DFT results

With RPBE, we obtain for Ag diffusion in bulk fcc Au (remark: the same calculation in r2SCAN missed its lab check) an activation energy for migration of the Ag–vacancy pair on Au sites of 0.50 eV.